At the HSE06 level, a Zn_Ge center (site 2 of 3) in IrGe₄ (P3₁21, #152) (1 in every 24 substituted) shows a substitution energy of 0.61 eV.

At the LDA level, Cd₂OS (I-42d, #122) (remark: doubtful: it includes the strain energy of another functional's geometry) shows a formation energy of -0.88 eV/atom.

According to r2SCAN+D3(BJ), a Zr₈CN₂(010) slab (C2/m, #12) (t_film = 3.8 Å) has a computed band gap of 0.00 eV.

At the PET-OMat-S+D3(BJ) (machine-learned potential) level, TiSnS₃Se (Pm, #6) shows a volume of 21.3 Å³/atom.

At the r2SCAN+rVV10 level, a two-dimensional (2D) nanosheet of CoTeS (P3m1, #156) (layer count 4) shows a mean distance to the nearest neighbour of 2.340 Å, a height between the outermost atoms of 19.06 Å and a mean spacing of the layers of 5.481 Å.

According to PBEsol+DMFT, a MgNi₃(0001) slab (P6₃/mmc, #194) (t_film = 6.2 Å) has a largest lasting moment of a d shell in the paramagnet of 0.331 μB, a largest instantaneous moment of a d shell of 0.989 μB and a mass enhancement of the quasiparticles of 2.437.

At the r²SCAN level, a TaNbWMo₃(100) slab (P2₁/m, #11) (t_film = 13.5 Å) shows a mean distance to the nearest neighbour of 2.713 Å, a distance between the film's outermost nuclei of 11.35 Å and a shortest distance between two atoms of 2.674 Å.

According to HSE06, a Nb₃C₂(0001) slab (R-3c, #167) (t_film = 12.5 Å) (remark: doubtful: it includes the strain energy of another functional's geometry) has a surface energy of 3.50 J/m2.

At the r2SCAN+D3(BJ) level, a S_O center in CuO (P4₂/mmc, #131) (1 in every 16 substituted) (remark: doubtful: a missing or small moment may come from starting with too little spin, or none) shows a density of states within about 0.4 eV of the Fermi level of 0.544 states/eV per atom.

At the GGA-PBEsol level, Sc₅Co (P-1, #2) shows a volume of 20.6 Å³/atom.

According to r²SCAN, a neutral V_Mn center (site 1 of 2) in Mn₃FeNi₁₂ (Cmmm, #65) (simulation box of 32 atoms) has a mean outward shift of the defect site's first shell of neighbours of -0.048 Å and a largest shift of a host atom of 0.054 Å.

According to LDA, Li2Mg3CdSc2Te8 (C2) (remark: doubtful: it includes the strain energy of another functional's geometry) has a formation energy of -0.82 eV/atom.